Simulation summary

With PBEsol, we obtain for LiRh3 (space group Imm2) (remark: not checked against measurements) a squared Drude plasma frequency (ħω_p)² along a of 61.6 eV², a square of the intraband plasma energy along the b axis of 24.4 eV² and a c-axis Drude plasma energy squared of 36.3 eV².

Calculations on Nb5B6 (space group Cmmm) (with the a axis shorter than b) with r2SCAN (remark: not checked against measurements) yield a squared Drude plasma frequency (ħω_p)² along a of 27.6 eV², a square of the intraband plasma energy along the b axis of 25.9 eV² and a c-axis Drude plasma energy squared of 22.8 eV².

With PBEsol, we obtain for YCoGe2 (yttrium cobalt germanide) (space group No. 63) (remark: not checked against measurements) a squared Drude plasma frequency (ħω_p)² along a of 24.2 eV², a square of the intraband plasma energy along the b axis of 7.73 eV² and a c-axis Drude plasma energy squared of 31.2 eV².